compound  symmetry  functional  volume per atom [Å^3/atom]
Al2In3NAs4  Cm  r2SCAN+rVV10  22.8
tetragonal Pb2VO4  #139  PET-OMat-S (machine-learned potential)  14.4
tetragonal ordered Al0.5In0.5N  #115  N12  12.5
tetragonal RhAl2In  #119  MACE-MPA-0 (machine-learned potential)  16.2